Within HSE06, a vacancy–Ti defect pair (V_O–Ti_Zr) in monoclinic ZrO2 (charge 0, spin 1, on the O site with 3 Zr at a mean 2.09 Å, about C1 symmetry, nucleus: Zr with 6 O at 2.03 to 2.26 Å, 3.39 Å from the atom with the most spin) (remark: hardly checked against measurements for such a metal; the isotropic part lacks core polarization) is found to have a b(⁹¹Zr) (axial hf coupling, A∥ = a + 2b) of -4.89 MHz.